DFT results

He–Lu pair (neutral atoms, isolated), lowest electronic state found, relative to the separate atoms / scalar-relativistic MP2 (remark: not checked against measurements) / E_int at R = 0.8 Å: 51.23 eV / E_int at R = 0.9 Å: 33.64 eV / E_int at R = 1 Å: 22.51 eV / E_int at R = 1.1 Å: 15.15 eV / E_int at R = 1.2 Å: 10.21 eV / E_int at R = 1.3 Å: 6.896 eV
isolated W adatom at the B-type step (triangular microfacet) on Pt(111) / DFT (PBEsol) (remark: the same calculation in r2SCAN+rVV10 missed its lab check on metal adatoms; one such structure, met by chance) / E_ad from the free atom, after surface incorporation or rearrangement: -9.299 eV
4H-SiC [P63mc], nearest-neighbor C_i–O_i pair, 4H polytype, charge -1, spin 1/2, about Cs symmetry, nucleus: C with 4 Si at 1.83 to 1.94 Å, 3.13 Å from the atom with the most spin, mean of 2 alike / hybrid DFT (HSE06) / ¹³C hyperfine tensor eigenvalue with the smallest absolute value: 21.3 MHz / middle principal component of the carbon-13 HFC tensor (ordered by magnitude): 21.6 MHz / largest-magnitude principal value of the ¹³C hyperfine tensor: 28.6 MHz / core-polarization contribution to the ¹³C isotropic hyperfine coupling constant: -1.81 MHz
diamond cubic Si, nearest-neighbor C_Si–N_Si pair, charge 0, C3v symmetry, local vibrational mode: the highest of 2, 2-fold degenerate / HSE06 at r2SCAN's lattice / harmonic mode frequency ω (64-site supercell, Brillouin zone sampled at one point): 735 1/cm
polar orthorhombic (Pca21) Hf0.5Zr0.5O2, (001) film at +3% biaxial strain, one quasi-random Hf16Zr16O64 cell / DFT (PBEsol) (remark: not checked against measurements) / unit-cell parameter a: 5.400 Å / lattice constant b: 5.185 Å / lattice constant c: 4.972 Å
bare Ir(111), surface Ir atom (bonded to 9 Ir, and to C of the adsorbate; 0.1 Å above the adsorbate-free surface's top heavy atom; one of 2 alike) beside intact adsorbed CF2, coverage 0.98 per nm² / PBEsol ΔSCF on r2SCAN+rVV10 geometries (remark: its lab check passed, but had no case like this) / Fermi-referenced Ir 4f7/2 XPS binding energy calibrated to a single measured peak: 60.50 eV / Ir 4f7/2 binding energy shift relative to the substrate peak: -0.30 eV
Ar–Ag pair (neutral atoms, isolated), lowest electronic state found / scalar-relativistic r2SCAN / HOMO energy at 2 Å: -3.93 eV / HOMO energy at 2.2 Å: -4.09 eV / HOMO energy at 2.4 Å: -4.26 eV / HOMO energy at 2.6 Å: -4.43 eV / HOMO energy at 2.8 Å: -4.57 eV / HOMO energy at 3 Å: -4.68 eV
gas-phase reaction RuCp2 + HF → RuCpF + CpH / CCSD(T)//PBE0-D3(BJ) (remark: not checked against measurements; the saddle lies below the separated products; the barrier from the reactants' complex may be much higher) / enthalpy of activation, ΔH‡, at T = 298 K for a single step, with separated reactants as the zero of enthalpy: 195.6 kJ/mol